DFT results

rev-vdW-DF2 run on magnesium lanthanum iridium germanide (MgLaIrGe2) [I-4m2], (100)-oriented surface, 12.5 Å slab (remark: doubtful: it includes the strain energy of another functional's geometry) finished: E_surf = 1.36 J/m²
HSEsol run on Ca5Mg4Y [P4/mmm], (110) surface, 5.5 Å film finished: work function = 2.87 eV
DFT-HSE06 run on cesium palladium mercury chloride (Cs2PdHgCl6) [I4/mmm], (100)-oriented surface, 14.8 Å slab finished: electron affinity = 4.26 eV
DFT-HSE06 run on ordered Ga0.2Al0.8As0.4Sb0.6 [R3m], zinc-for-gallium substitution, dopant: Zn, 25% finished: calculated highest occupied to lowest unoccupied eigenvalue gap = 0.000 eV
PET-MAD-S 1.6 (machine-learned potential) run on intermetallic WRh5 [Amm2], (010)-oriented surface, 5.4 Å slab finished: E_surf = 2.92 J/m²
DFT-r2SCAN run on Mg2NbIr [F-43m], (110) surface, 4.5 Å film finished: work function = 3.75 eV
r2SCAN+rVV10 run on MnCrAlO4 [Imma] finished: largest atomic spin magnetic moment = 4.133 μ_B
HSE03 run on intermetallic Ba2AuCu [Amm2], (010)-oriented surface, 11.3 Å slab finished: calculated E_g = 0.00 eV
optB88-vdW run on intermetallic RhNiCuGa [F-43m], (110)-oriented surface, 10.2 Å slab finished: density of states N(E) averaged over approximately E_F ± 0.2 eV = 0.630 states/eV per atom
DFT-r2SCAN run on ordered InP0.125As0.375Sb0.5 [Pm], neutral vacancy on the indium sublattice (site 5 of 8), 32 atoms per supercell finished: average outward displacement of the defect's nearest neighbors = -0.654 Å, maximum host-atom displacement Δr_max = 2.394 Å
DFT-HSE06 run on intermetallic RuAl2 [I4/mmm], palladium-for-aluminum substitution, dopant: Pd, 25% (remark: doubtful) finished: net spin magnetization integrated over the cell = 0.037 μ_B, largest atomic spin magnetic moment = 0.036 μ_B
DFT-r2SCAN run on intermetallic La2ZrPd9 [P4/mmm], neutral vacancy on the palladium sublattice (site 4 of 4), relative to the pure elements, supercell of 24 atoms finished: formation energy E_f = 1.81 eV
DFT-r2SCAN run on LaSF [Pnma], chlorine-for-fluorine substitution, 1 in every 8 substituted finished: unit-cell parameter a = 6.970 Å, unit cell dimension b = 4.269 Å, c-axis length = 9.231 Å, mean distance between the dopant and its 3 nearest neighbours = 2.912 Å, ΔV_atom/V_atom = 1.029 %
DFT-r2SCAN run on MgRuO4 [P2/c], (001) surface, 10.1 Å film finished: E_surf = 1.14 J/m²
DFT (LDA) run on CrSnO2 [P63/mmc], neutral Sn vacancy, 32-atom cell finished: net spin magnetization integrated over the cell = 23.1 μ_B, largest atomic spin magnetic moment = 3.009 μ_B
DFT-r2SCAN run on chalcopyrite-type ZnSiP2, hafnium-for-zinc substitution, 1 in every 8 substituted finished: largest atomic spin magnetic moment = 0.719 μ_B
r2SCAN+D3(BJ) run on ordered Hf0.6Zr0.4Se1.4Te0.6 [P3m1], iodine-for-selenium substitution (site 6 of 7), 1 in every 21 substituted finished: density of states N(E) averaged over approximately E_F ± 0.4 eV = 0.229 states/eV per atom
r2SCAN+D4+SOC run on bismuth selenide (Bi5Se8) [F-43m], (001)-oriented surface, 17.9 Å slab finished: calculated E_g = 0.00 eV
HISS run on In5Ga2As7 [P1] finished: calculated largest energy gap near the Fermi level = 0.842 eV, calculated highest occupied to lowest unoccupied eigenvalue gap = 0.842 eV
DFT-PBEsol run on Hf4Ti4Ni3Pd [Pm] finished: volume = 16.5 Å³/atom
DFT-PBEsol run on UTi2O6 [C2/m], (110) surface, 10.3 Å film (remark: doubtful) finished: work function = 4.00 eV
DFT-HSE06 run on intermetallic Ca3ZrPd4 [P4/mmm], (110)-oriented surface, 4.8 Å slab (remark: doubtful: it includes the strain energy of another functional's geometry) finished: E_surf = 0.79 J/m²
DFT-HSE06 run on strontium bismuth oxide (Sr3Bi2O) [Cmcm], (110)-oriented surface, 7.5 Å slab (remark: doubtful: it includes the strain energy of another functional's geometry) finished: E_surf = 0.62 J/m²
HSE03 run on VNbMo2O10 [P4mm] finished: largest atomic spin magnetic moment = 0.718 μ_B
rVV10 run on HfZrTi2Se8 [C2/m], sheet, 1 layer finished: formation energy = -1.07 eV per atom
DFT-r2SCAN run on Pb2CdSeTe2 [P-3m1], bismuth-for-tellurium substitution, 1 in every 8 substituted finished: calculated largest energy gap near the Fermi level = 0.351 eV, calculated highest occupied to lowest unoccupied eigenvalue gap = 0.000 eV
DFT-HSE06 run on Hf4VC5 [I4/mmm], (110) surface, 9.1 Å film (remark: doubtful: it includes the strain energy of another functional's geometry) finished: E_surf = 1.51 J/m²
DFT-PBEsol run on intermetallic Cu7Ag [P-6m2] finished: formation energy = 0.06 eV per atom
BEEF-vdW run on intermetallic Ca3Pd2Sn3 [C2/m] (remark: doubtful: it includes the strain energy of another functional's geometry) finished: formation energy = -0.65 eV per atom
DFT (LDA) run on calcium yttrium aluminum oxide (CaY2AlO) [P4/mmm] finished: density of states N(E) averaged over approximately E_F ± 0.4 eV = 0.406 states/eV per atom, G_Hill = 60.13 GPa, Young's modulus (Voigt–Reuss–Hill average) = 146.2 GPa, elastic stiffness c11 = 176.5 GPa, elastic stiffness c12 = 52.58 GPa, elastic stiffness c13 = 40.58 GPa
OFR2 run on delafossite PtCoO2 finished: density of states N(E) averaged over approximately E_F ± 0.4 eV = 0.226 states/eV per atom
DFT-PBEsol run on intermetallic MgFe2 [P6_3/mmc] finished: density of states N(E) averaged over approximately E_F ± 0.4 eV = 0.991 states/eV per atom, spin polarization near the Fermi level = -9.64 %, G_Hill = 74.53 GPa, Young's modulus (Voigt–Reuss–Hill average) = 150.5 GPa, elastic stiffness c11 = 183.9 GPa, elastic stiffness c12 = 22.78 GPa